First-principles data

According to hybrid DFT (HSE06), the tetragonal SrCo2GeP (100) surface (space group I4mm) (film thickness 3.8 Å) (remark: doubtful: it includes the strain energy of another functional's geometry) has a surface energy per unit area of 1.39 J/m2.
At the PBEsol+D3 level, the (311) surface of purple plague (AuAl2) (space group Fm-3m) (12.7 Å film) (remark: doubtful: it includes the strain energy of another functional's geometry) shows a surface energy per unit area of 1.95 J/m2.
At the DFT (PBEsol) level, the monoclinic Pb2HgS3 (100) surface (space group C2/m) (film thickness 12.0 Å) shows a surface energy per unit area of 0.31 J/m2.
At the PBEsol+SOC level, the cubic RhNiCuZn (110) surface (space group F-43m) (film thickness 4.1 Å) (remark: doubtful: it includes the strain energy of another functional's geometry) shows a surface energy per unit area of 1.84 J/m2.